harmonic transition-state theory on rev-vdW-DF2 gives Br–H bond scission in adsorbed HBr on Mo(110) with a Br precoverage of 3.6 × 10^14 cm⁻² (1.12 nm² cell) (remark: this method missed its lab check on clean surfaces' barriers; the saddle is mainly another motion than the bond's breaking) a lg(k$_{fwd}$/s⁻¹) at 200 °C of 12.8, a lg(k$_{fwd}$/s⁻¹) at 300 °C of 12.8, a lg(k$_{fwd}$/s⁻¹) at 400 °C of 12.8 and a log10 of the reverse rate coefficient in s⁻¹ per surface site at 300 °C, for unit coverages of the reacting species of -6.7. harmonic transition-state theory on optB88-vdW//rev-vdW-DF2 predicts that cyclo[C(CHCH)CH(O)CHCHCHCH](ads) + O(ads) → cyclo[C(CHC)CH(O)CHCHCHCH](ads) + OH(ads) on Ru(10$\bar{1}$1) (remark: the same calculation in rev-vdW-DF2 missed its lab check on barriers) has a log10 of the forward reaction rate per site in s⁻¹ at unit coverages and 200 °C of 0.2, a log10 of the forward reaction rate per site in s⁻¹ at unit coverages and 300 °C of 2.4, a log10 of the forward reaction rate per site in s⁻¹ at unit coverages and 400 °C of 3.9 and a log10 of the reverse rate coefficient in s⁻¹ per surface site at 300 °C, for unit coverages of the reacting species of 4.0. harmonic transition-state theory on rev-vdW-DF2 predicts that the reaction hfac* → CF3C(O)CC(CF3)O* + H* on Rh(111) (hfac: hexafluoroacetylacetonate) (remark: this method missed its lab check on barriers) has a lg(k$_{fwd}$/s⁻¹) at 200 °C of 6.0, a lg(k$_{fwd}$/s⁻¹) at 300 °C of 7.4, a lg(k$_{fwd}$/s⁻¹) at 400 °C of 8.3 and a log10 of the reverse rate coefficient in s⁻¹ per surface site at 300 °C, for unit coverages of the reacting species of 7.4. harmonic transition-state theory on RPBE//rev-vdW-DF2 predicts that the reaction IrCl3* + Si(CH3)3* → IrCl2* + SiCl(CH3)3* on Ir(111) has a log10 of the forward reaction rate per site in s⁻¹ at unit coverages and 200 °C of -4.4, a log10 of the forward reaction rate per site in s⁻¹ at unit coverages and 300 °C of -1.3 and a log10 of the forward reaction rate per site in s⁻¹ at unit coverages and 400 °C of 0.8.